Cu3TiO4 (P2/m), (11-1) surface, ending in O over O and Cu3Ti | r2SCAN+U | perpendicular relaxation of the outermost oxygen atoms away from the slab's central plane: -0.16 angstrom
Sc6MoO12 (R-3), (11-20) surface, ending in Sc over O, O, Sc and O, from the bulk band edges | HSE06 | ionisation energy: 5.89 eV
BiInS2Te (P21/m, No. 11), vacant tellurium site, in the growth that favours it most | r2SCAN+rVV10 with HSE06 band edges (remark: further charges may be stable) | defect formation energy ΔH_D,q (q = +2, E_F = E_V): -0.76 eV | defect formation energy ΔH_D,q (q = +1, E_F = E_V): 0.37 eV | defect formation energy ΔH_D,q (q = 0, E_F = E_V): 0.94 eV
half-Heusler PdSbSc, germanium-for-antimony substitution, in the growth that favours it most | r2SCAN with HSE06 band edges | defect formation energy ΔH_D,q (q = 0, E_F = E_V): 0.14 eV | defect formation energy ΔH_D,q (q = -1, E_F = E_V): 0.16 eV
Pb3ZrTi2O9 (Cm), Pb on Zr's site | r2SCAN with HSE06 band edges | ZPL (e⁻ capture at q = -1): 1.86 eV | lattice relaxation energy for electron capture by the -1 charge state: 0.89 eV | average phonon energy for electron capture in charge state -1: 68 meV | lower limit of the Huang-Rhys parameter for electron capture at q = -1: 13.2 | classical CC-diagram barrier to nonradiative electron trapping by a defect of charge -1: 0.26 eV | PL peak position for radiative electron capture by the -1 charge state: 0.96 eV
Co2InU2 (P4/mbm, No. 127), (1 0 0) surface plane, outermost layer U, subsurface Co | r²SCAN | perpendicular relaxation of the outermost uranium atoms away from the slab's central plane: -0.09 angstrom
calcite (CCaO3), (10-11) surface plane, outermost layer half a layer of CaO2, subsurface CO | r²SCAN | E_SS − E_V (filled surface states): 0.37 eV | depth of empty surface states below the conduction band minimum: 0.31 eV | mean tensile surface stress (τ_11 + τ_22)/2: 0.1 N/m
γ-Ge3N4 (Fd-3m, No. 227), aluminum-for-germanium substitution, site 16d at 0.5 0.5 0.5, in equilibrium with the phases into which the crystal would decompose | r2SCAN with HSE06 band edges (remark: further charges may be stable) | defect formation energy ΔH_D,q (q = 0, E_F = E_V): 1.96 eV | defect formation energy ΔH_D,q (q = -1, E_F = E_V): 2.35 eV
double perovskite IrNaO6Pr2, (0 1 0) surface plane, outermost layer O, subsurface O | r²SCAN | perpendicular relaxation of the outermost oxygen atoms away from the slab's central plane: -0.17 angstrom
MgCd4S5 (I-4), (210) surface, ending in MgCd4S5 over MgCd4S5, from the bulk band edges | r2SCAN+rVV10 | ionisation energy: 6.37 eV
Nb2Ir2GaSb (I-42d), Sb vacancy | r2SCAN with HSE06 band edges | trap level E_t − E_v (+/0): 0.50 eV | trap depth E_c − E_t (+/0): 0.48 eV
Al11Cr4 (P-1, No. 2), neutral vacant aluminum site, site 2i at 0.06 0.8 0.33, Al-rich | r²SCAN | defect formation energy: 1.40 eV